First-principles data

At the r2SCAN level, a (100) surface slab of Zr2ZnAl (about 11 Å thick ({110} on the underlying tetragonal axes), with Tl for the outermost Al) shows a WF of 3.90 eV.

At the r2SCAN level, the (10-10) facet of ScAu2Zn2Ga [P-3m1, No. 164] (11.6 Å film) shows a WF of 4.55 eV.

At the HSE06 level, the (100) facet of CaPdAuGa2 [P4/nmm, No. 129] (8.4 Å film) shows a WF of 3.82 eV.

According to PBEsol, the (110) facet of Ir3ZnGa2 [P4/mmm, No. 123] (4.3 Å film) has a WF of 5.02 eV.

According to PBEsol, the (110) facet of RuIr4Co3 [P4/mmm, No. 123] (9.3 Å film) (remark: doubtful) has a WF of 5.31 eV.

At the HSE06 level, the (001) surface of ScNiAl2 [Cmcm] (13.3 Å film) shows a WF of 3.98 eV.

According to r2SCAN, the (110) facet of Ta3VW2 [P4/mmm, No. 123] (6.8 Å film) has a WF of 4.88 eV.

At the HSE06 level, the (100) facet of Hf5CN4 [C2/m, No. 12] (18.5 Å film) shows a WF of 3.89 eV.

According to r2SCAN, the (11-20) facet of BaPdAgZn [R3m, No. 160] (11.2 Å film) has a WF of 3.03 eV.

At the r2SCAN level, the (001) facet of Y2GaTe [Cmcm, No. 63] (8.2 Å film) shows a WF of 3.25 eV.

According to r2SCAN, the (100) facet of ZrTa2WC4 [I-4m2, No. 119] (4.5 Å film) has a WF of 3.05 eV.

At the LDA level, the (10-10) facet of Ti3MoAl2 [P-3m1, No. 164] (11.6 Å film) shows a WF of 4.03 eV.